LDA run on CdGa2GeAs4 [I-42m, tetragonal], lattice fixed to that of CdGa2SnAs4 (remark: without LO-TO splitting) finished: highest phonon wavenumber at q = 0 (without LO–TO splitting) = 247 1/cm